With r2SCAN+U, we obtain for HfMoO4 (I41/amd) an effective density of states in the valence band at room temperature of 1.4e+20 cm⁻³, an energy separation to the next valence band of the same spin of 0.04 eV and an energy separation between the spin-up and spin-down valence-band maxima of 0.42 eV. Calculations on cubic TiWCr4 (F-43m) with DFT (r2SCAN) yield an average net Bader charge per Ti atom of 1.39 e, an average net Bader charge per W atom of -0.47 e and an average net Bader charge per Cr atom of -0.23 e. With DFT (r2SCAN), we obtain for orthorhombic VMn5Co6 (Cmmm) a formation energy per atom of -0.2 eV atom⁻¹. Calculations on orthorhombic CaCu (Pnma) with DFT (r2SCAN) yield a formation energy per atom of -0.1 eV atom⁻¹.